| formula | symmetry | case | method | result |
|---|---|---|---|---|
| LaY2Ga2 | Fmmm | - | PBEsol | mean density of states in a window of roughly ±0.4 eV centred on EF 0.991 states/eV per atom |
| rhombohedral C3 Ge7 Si6 | R3m | As atom occupying a Ge lattice site (As_Ge) (site 1 of 7), doped with 14.3% arsenic | OFR2 | mean density of states in a window of roughly ±0.4 eV centred on EF 0.172 states/eV per atom |
| gamma-Nb4N3 | I4/mmm | - | LDA | mean density of states in a window of roughly ±0.4 eV centred on EF 0.407 states/eV per atom |
| Nb3Al5 | P4/mmm | Fe substituting for Al (next to 6 Al and 6 Nb), 1 in 20 | PBEsol | mean density of states in a window of roughly ±0.4 eV centred on EF 0.472 states/eV per atom; spin polarisation of the electronic states near the Fermi level -12.30 %; largest atomic spin magnetic moment 1.822 μ_B |
| monoclinic Al9 Ga13 In2 N15 P9 | Cm | dopant pair: middle | r2SCAN+SOC | mean density of states in a window of roughly ±0.4 eV centred on EF 0.054 states/eV per atom |
| Sc4SnBiN2 | P-6m2 | neutral Sc-on-Bi antisite, 32-atom cell | PBEsol | mean density of states in a window of roughly ±0.4 eV centred on EF 0.528 states/eV per atom |
| MoCo4Pt | F-43m | Fe substituting for Mo, 1 in 4 | PBEsol | mean density of states in a window of roughly ±0.4 eV centred on EF 1.435 states/eV per atom; spin polarisation of the electronic states near the Fermi level -47.25 %; cell spin magnetic moment 23.31 μ_B; largest atomic spin magnetic moment 2.958 μ_B |
| BaSrAu4 | P6/mmm | neutral Au vacancy, 24-atom cell | r2SCAN | mean density of states in a window of roughly ±0.4 eV centred on EF 0.320 states/eV per atom |